Computed values

Crystal & Space group & System & Method & Remark & Result \\
\hline
tetraindium tritelluride & No. 166 & (10$\bar{1}$1) facet, 7.4 Å film & r2SCAN & doubtful & DOS within ~0.2 eV of E$_F$ 0.247 states/eV per atom \\
PZT 50/50 & No. 107 & F replacing O (site 2 of 3), 1 in 18 & LAK & doubtful & net spin magnetic moment per cell 0.342 Bohr magnetons; maximum site-projected spin moment 0.280 Bohr magnetons \\